Σ77 (645)[11-2] symmetric tilt grain boundary in CsCl-type NiAl by r2SCAN + Landauer transport (remark: this method missed its lab check on pure metals' clean boundaries; a lower structure may exist) => specific resistance 0.648 fΩ m², mean electron reflection probability 41.0 %, Landauer conductance per area 0.6325 ×10¹⁵ S/m²
alpha-Al2O3 [R-3c], Ir on Al's site, net spin 2 μB at charge -2 and 1 μB at charge -3 by DD-r2SCAN (remark: one charge is never the lowest (negative U); the spin is unsure) => transition level above valence band (-2/-3) 8.34 eV, transition level below conduction band (-2/-3) 1.81 eV
a 5-atom Cu cluster on monolayer 1T-HfS2, unreacted with the surface by r2SCAN+rVV10 (remark: this method missed its lab check; the flat form isn't level) => energy of the heaped or upright form less the flat-lying form -0.20 eV
interstitial H near the Si(001)/Si3N4 interface, 1.3 Å into the amorphous Si3N4 from interface 2, bonded to 1 N at charge +1, bonded to 1 Si at charge -1 by HSE06 hybrid DFT (remark: one site in one model; the defect moves or rebonds away from this site; this method missed its lab check) => isotropic Si-29 hyperfine coupling of the atom with the most spin (charge state 0) -236.3 MHz